Simulation summary

Calculations on hexagonal AsBrCaCd (P-6m2, #187) with DFT-PBEsol yield an E_f of -0.91 eV per atom.
With PBE+D3(BJ), we obtain for monoclinic Al3AsPSb (Cm, #8) an E_f of -0.32 eV per atom.